Calculated properties

Within HSE06, IrRu [C2/m] is found to have a ΔH$_f$ of 0.0 eV/atom.
Within r²SCAN, AsC$_2$SeV$_4$ [P$\bar{6}$m2, #187] is found to have an average DOS within approximately ±0.2 eV of the Fermi level of 0.652 states/eV per atom.